formula	space group	system	functional	remark	isotropic average of the dilute-limit defect resistivity per at.% [μΩ cm per at.%]
TiSi2	Fddd	Ag on Ti's site, with a the shortest axis and c the longest	RPBE + defect scattering theory	not checked against measurements	40.9